compound, symmetry, case, method, remark, result, experimental value
tetragonal Ca₃BN₃ (110) surface, "P4/mmm, #123", 7.5 Å thick, GGA-PBE, -, ionization energy 2.5 eV, -
cinnabar-type CdTe (101̄0) surface, -, 5.3 Å thick, GGA-PBE, -, E_vac − E_CBM 4.2 eV, "CdTe (zinc blende, F-43m): electron affinity 4.3 eV"
tetragonal LaPd₂Sb₂, "P4/nmm, #129", -, r²SCAN, -, V/N 23 A^3/atom, -
Pd, Fm-3m, "(111) surface, 18.2 Å film", r²SCAN, doubtful: it includes the strain energy of another functional's geometry, surface energy 1.5 J m⁻², "Pd (fcc, Fm-3m): mean surface energy 2.1 J/m²"
monoclinic ordered Ge₀.₇₅Si₀.₂₅O₂, "P2, #3", "neutral Si antisite on the Ge site (site 3 of 3), 24-atom supercell, elemental reference states", rSCAN, doubtful: it includes the strain energy of another functional's geometry, E_form -2.7 eV, -
monoclinic ordered Zr₀.₂₅Ti₀.₇₅SO, "Cm, #8", -, revPBE, -, m_h* (harmonic average over directions) 2.250 m0, -
trigonal Mg₃CdZn₂O₆, "P3m1, #156", "neutral Zn vacancy (site 1 of 2), supercell of 36 atoms", PBE+D3, "doubtful: the moment doesn't fit the electron count, so bands are partly filled on this k-mesh", net spin magnetic moment per cell 1.74 Bohr magnetons; largest atomic spin magnetic moment 0.208 Bohr magnetons, -
trigonal SnPbGe₂ (112̄0) surface, "P3m1, #156", 4.5 Å thick, PBE+D3(BJ), -, ionization energy 4.6 eV, -